Calculated properties

[CeF5]2- in aqueous media (trigonal bipyramidal, doublet) was studied in ωB97M-V/SMD//B3LYP-D4 with no outer waters, where its minimum cerium–fluorine Wiberg bond index equals 0.55 and its largest Ce–F Wiberg bond order equals 0.60.